{"formula": "monoclinic K4W3Mo3O20", "sg": "P21, no. 4", "xc": "r²SCAN+U+rVV10", "crystal density [g/cm3]": 5.02, "E_hull (compound itself excluded from the hull) [meV per atom]": 24}
{"formula": "trigonal Ba6CaNi2W3O18", "sg": "P-3m1, no. 164", "xc": "r²SCAN+U", "crystal density [g/cm3]": 7.33, "E_hull (compound itself excluded from the hull) [meV per atom]": 6}
{"formula": "trigonal CsSc5Hf2Te12", "sg": "P-3, no. 147", "xc": "r²SCAN+rVV10", "crystal density [g/cm3]": 5.31, "E_hull (compound itself excluded from the hull) [meV per atom]": 32, "cohesive energy [eV/atom]": 4.57}
{"formula": "rhombohedral Ag3Mo2O8", "sg": "R-3m, no. 166", "xc": "r²SCAN", "crystal density [g/cm3]": 5.57, "E_hull (compound itself excluded from the hull) [meV per atom]": 48, "cohesive energy [eV/atom]": 4.61, "DOS at E_F [per eV per atom]": 0.26}
{"formula": "cubic In3AsTe3", "sg": "I-43m, no. 217", "xc": "r²SCAN+rVV10", "crystal density [g/cm3]": 5.67, "E_hull (compound itself excluded from the hull) [meV per atom]": 22, "cohesive energy [eV/atom]": 3.03}
{"formula": "tetragonal SnGe2Si7", "sg": "I-4m2, no. 119", "xc": "r²SCAN", "crystal density [g/cm3]": 3.49, "E_hull (compound itself excluded from the hull) [meV per atom]": 51, "cohesive energy [eV/atom]": 4.32}
{"formula": "AgNb2O6", "sg": "P21/c", "xc": "r²SCAN", "crystal density [g/cm3]": 5.73, "E_hull (compound itself excluded from the hull) [meV per atom]": 30, "cohesive energy [eV/atom]": 5.90}
{"formula": "TaNbC2", "sg": "P-6m2", "xc": "r²SCAN", "crystal density [g/cm3]": 11.09, "cohesive energy [eV/atom]": 7.96, "DOS at E_F [per eV per atom]": 0.333}
{"formula": "Ti2GeSe", "sg": "Pmma", "xc": "r²SCAN+rVV10", "crystal density [g/cm3]": 5.80, "E_hull (compound itself excluded from the hull) [meV per atom]": 125, "cohesive energy [eV/atom]": 5.05, "DOS at E_F [per eV per atom]": 0.55}
{"formula": "hexagonal BaHfSi3O9", "sg": "P63, no. 173", "xc": "r²SCAN", "crystal density [g/cm3]": 4.29, "E_hull (compound itself excluded from the hull) [meV per atom]": 24, "cohesive energy [eV/atom]": 6.72}
{"formula": "orthorhombic CdZnSeS", "sg": "Pca21, no. 29", "xc": "r²SCAN", "crystal density [g/cm3]": 5.00, "E_hull (compound itself excluded from the hull) [meV per atom]": 36, "cohesive energy [eV/atom]": 2.84}
{"formula": "ZnB12C2", "sg": "Imma", "xc": "r²SCAN", "crystal density [g/cm3]": 3.36, "E_hull (compound itself excluded from the hull) [meV per atom]": 71, "cohesive energy [eV/atom]": 6.09}
{"formula": "tetragonal Ca2Th2AsSe3", "sg": "I4/mmm, no. 139", "xc": "r²SCAN+rVV10", "crystal density [g/cm3]": 6.82, "E_hull (compound itself excluded from the hull) [meV per atom]": 103, "cohesive energy [eV/atom]": 5.45, "DOS at E_F [per eV per atom]": 0.46}
{"formula": "orthorhombic K3PO4 (TKP)", "sg": "Pnma, no. 62", "xc": "r²SCAN", "crystal density [g/cm3]": 2.63, "E_hull (compound itself excluded from the hull) [meV per atom]": -186, "cohesive energy [eV/atom]": 4.56, "expt.": "density 2.564 g/cm³ (orthorhombic, 290 K, listed as specific gravity)"}
{"formula": "trigonal CaPbCdF6", "sg": "P-3m1, no. 164", "xc": "r²SCAN+rVV10", "crystal density [g/cm3]": 6.08, "E_hull (compound itself excluded from the hull) [meV per atom]": 26, "cohesive energy [eV/atom]": 4.44}
{"formula": "tetragonal Nb38WO40", "sg": "P4, no. 75", "xc": "r²SCAN", "crystal density [g/cm3]": 7.39, "E_hull (compound itself excluded from the hull) [meV per atom]": 57, "cohesive energy [eV/atom]": 6.81, "DOS at E_F [per eV per atom]": 0.32}
{"formula": "tetragonal Sc3AsTe", "sg": "P4/nmm, no. 129", "xc": "r²SCAN", "crystal density [g/cm3]": 5.06, "E_hull (compound itself excluded from the hull) [meV per atom]": 56, "cohesive energy [eV/atom]": 4.63, "DOS at E_F [per eV per atom]": 0.59}
{"formula": "SrBiGe(OH)Se3", "sg": "C2/m", "xc": "r²SCAN+rVV10", "crystal density [g/cm3]": 5.64, "E_hull (compound itself excluded from the hull) [meV per atom]": 113, "cohesive energy [eV/atom]": 3.78}
{"formula": "WTeO6", "sg": "R-3", "xc": "r²SCAN+U", "crystal density [g/cm3]": 6.97, "E_hull (compound itself excluded from the hull) [meV per atom]": 19}
{"formula": "hexagonal Zr2Sn", "sg": "P63/mmc, no. 194", "xc": "PBEsol", "crystal density [g/cm3]": 7.79, "E_hull (compound itself excluded from the hull) [meV per atom]": 16, "DOS at E_F [per eV per atom]": 0.32}
{"formula": "cubic AgIn2O4", "sg": "Fd-3m, no. 227", "xc": "r²SCAN", "crystal density [g/cm3]": 6.81, "E_hull (compound itself excluded from the hull) [meV per atom]": 151, "DOS at E_F [per eV per atom]": 0.58}
{"formula": "rhombohedral Pt2Se3", "sg": "R-3m, no. 166", "xc": "r²SCAN+rVV10", "crystal density [g/cm3]": 10.29, "E_hull (compound itself excluded from the hull) [meV per atom]": 16, "cohesive energy [eV/atom]": 4.47, "DOS at E_F [per eV per atom]": 0.24}
{"formula": "monoclinic Na3BiO4", "sg": "P2/c, no. 13", "xc": "r²SCAN", "crystal density [g/cm3]": 5.48, "E_hull (compound itself excluded from the hull) [meV per atom]": -73, "cohesive energy [eV/atom]": 3.64}
{"formula": "cubic TaMnFeSi", "sg": "F-43m, no. 216", "xc": "r²SCAN", "crystal density [g/cm3]": 10.92, "cohesive energy [eV/atom]": 5.44}